DFT results

Q: What does RPA@PBEsol//r2SCAN+rVV10 give for EtOH adsorbed on hydroxylated monoclinic HfO2(-111), with 2.3 terminal OH, 2.3 bridging OH and 2.3 H2O per nm² (coverage 0.76 per nm², intact) (remark: not checked against measurements)?
A: The energy of adsorption, negative when adsorption is favorable is -1.08 eV.

Q: What does rev-vdW-DF2 give for cod adsorbed on Cu(111) (cod: 1,5-cyclooctadiene) (remark: this method missed its lab check)?
A: The E$_{ad}$ (negative = bound) is -0.71 eV and the formation energy referenced to gas-phase CH$_4$ and H$_2$ is 7.48 eV.

Q: What does HSE06-D3//r2SCAN+rVV10 give for PH3 adsorbed on Si(111), with one CH3 on each top Si atom (coverage 0.87 per nm², intact) (remark: not checked against measurements)?
A: The energy of adsorption, negative when adsorption is favorable is -0.17 eV.

Q: What does RPBE//rev-vdW-DF2 give for C$_2$H$_2$ adsorbed on C-precovered Ir(111) with 3.9 C atoms per nm² (simulation cell of 1.03 nm² in the surface plane) (remark: the same calculation in rev-vdW-DF2 missed its lab check on clean surfaces; the search may have missed a lower arrangement of the layer)?
A: The E$_{ad}$ (negative = bound) is -1.75 eV and the shift in adsorption energy vs. the clean surface (positive if weaker) is 0.56 eV.